Computed values

* tetragonal ScZrBi (P4/nmm): PBEsol + spin-orbit coupling intrinsic resistivity at 300 K 51.0 uOhm cm
* hexagonal gadolinium oxysulphide: r²SCAN constant-volume specific heat capacity at 298 K 0.283 J/g·K